Crystal  System  Theory  Remark  Result
low-density amorphous InGaZnO$_{4}$ (5.24 g/cm³)  O atom (bonded to 2 In and 2 Zn; 3.73 Å from the defect) at interstitial H (charge -1; as a hydroxyl; nearest metals In at 2.6 Å, Zn at 2.6 Å, Ga at 3.0 Å, Ga at 3.0 Å and Ga at 3.1 Å)  DFT (r2SCAN)  not checked against measurements; a learned potential made the glass; metals trap two of the electrons, and in HSE06 such forms are almost never as stable as charge +1; without the cell's charged background, about 0.2 eV higher per unit of positive charge; with the core hole its sign may differ  initial-state O 1s core-level binding energy shift relative to the O average in the defect-free film -0.13 eV; defect-induced initial-state shift in the O 1s binding energy of the same atom -0.03 eV
amorphous indium gallium oxide with an atomic In:Ga ratio of 2:1  O atom (bonded to 1 In and 2 Ga; to 2 In and 2 Ga without the defect; 3.35 Å from the defect) at an O vacancy holding one H (charge -1; as H on metal; the missing O was bonded to 3 In and 1 Ga; nearest metals In at 1.7 Å, Ga at 2.2 Å, In at 2.2 Å, Ga at 2.5 Å and Ga at 3.5 Å)  DFT (r2SCAN)  not checked against measurements; a learned potential made the glass; metals trap two of the electrons, and in HSE06 such forms are almost never as stable as charge +1; without the cell's charged background, about 0.2 eV higher per unit of positive charge; with the core hole its sign may differ  initial-state O 1s core-level binding energy shift relative to the O average in the defect-free film 0.03 eV; defect-induced initial-state shift in the O 1s binding energy of the same atom -0.46 eV
amorphous In-Ga-Zn oxide (In:Ga:Zn = 4:2:3)  O atom (bonded to 2 In and 2 Zn; 3.50 Å from the defect) at interstitial H (charge -1; as a hydroxyl; nearest metals Zn at 2.3 Å, Ga at 2.5 Å, Zn at 2.6 Å, In at 2.8 Å and Zn at 2.9 Å)  DFT (r2SCAN)  not checked against measurements; a learned potential made the glass; it may ionize in a larger cell; metals trap two of the electrons, and in HSE06 such forms are almost never as stable as charge +1; includes a lasting rearrangement of the glass; without the cell's charged background, about 0.2 eV higher per unit of positive charge; with the core hole its sign may differ  initial-state O 1s core-level binding energy shift relative to the O average in the defect-free film -0.12 eV; defect-induced initial-state shift in the O 1s binding energy of the same atom -0.43 eV
amorphous In2O3  O atom (bonded to 3 In; 2.89 Å from the defect) at interstitial H (charge -1; as H on metal; nearest metals In at 1.8 Å, In at 2.0 Å, In at 2.8 Å, In at 3.2 Å and In at 3.3 Å)  DFT (r2SCAN)  not checked against measurements; a learned potential made the glass; usually not the lowest form at this charge; without the cell's charged background, about 0.2 eV higher per unit of positive charge; with the core hole its sign may differ  initial-state O 1s core-level binding energy shift relative to the O average in the defect-free film 0.12 eV; defect-induced initial-state shift in the O 1s binding energy of the same atom -0.01 eV
amorphous indium zinc oxide with an atomic In:Zn ratio of 1:5  O atom (bonded to 1 In and 2 Zn; 3.80 Å from the defect) at interstitial H (charge +1; as a hydroxyl; nearest metals Zn at 2.4 Å, Zn at 2.5 Å, Zn at 2.6 Å, Zn at 2.6 Å and Zn at 2.7 Å)  DFT (r2SCAN)  not checked against measurements; a learned potential made the glass; includes a lasting rearrangement of the glass; without the cell's charged background, about 0.2 eV higher per unit of positive charge; with the core hole its sign may differ  initial-state O 1s core-level binding energy shift relative to the O average in the defect-free film -0.84 eV; defect-induced initial-state shift in the O 1s binding energy of the same atom -0.09 eV
amorphous In-Ga-Zn-O (In:Ga:Zn = 10:1:1)  O atom (bonded to 3 In and 1 Zn; 3.30 Å from the defect) at an O vacancy (charge 0; the missing O was bonded to 3 In; nearest metals In at 1.5 Å, In at 1.9 Å, In at 2.6 Å, In at 3.0 Å and In at 3.5 Å)  DFT (r2SCAN)  not checked against measurements; a learned potential made the glass; with the core hole its sign may differ  initial-state O 1s core-level binding energy shift relative to the O average in the defect-free film 0.69 eV; defect-induced initial-state shift in the O 1s binding energy of the same atom 0.01 eV
amorphous In-Ga-Zn-O (In:Ga:Zn = 1:1:2)  O atom (neighbours Ga at 1.86 Å (which has 4 O), Zn at 2.06 Å (4 O), In at 2.12 Å (6 O), In at 2.23 Å (6 O)), defect-free quenched configuration #5  DFT (r2SCAN)  not checked against measurements; a learned potential made the glass  initial-state O 1s core-level binding energy shift relative to the O average in the defect-free film 0.44 eV
amorphous In-Ga-Zn-O (In:Ga:Zn = 1:3:6)  O atom (neighbours Ga at 1.85 Å (which has 4 O), Zn at 2.01 Å (4 O), Zn at 2.04 Å (3 O), Zn at 2.29 Å (4 O); 3.11 Å from the defect) at an O vacancy (charge 0; the missing O was bonded to 1 In and 2 Zn; nearest metals Zn at 1.6 Å, Zn at 1.7 Å, In at 1.9 Å, Zn at 3.0 Å and Zn at 3.0 Å)  DFT (r2SCAN)  not checked against measurements; a learned potential made the glass; with the core hole its sign may differ  initial-state O 1s core-level binding energy shift relative to the O average in the defect-free film 0.02 eV; defect-induced initial-state shift in the O 1s binding energy of the same atom 0.37 eV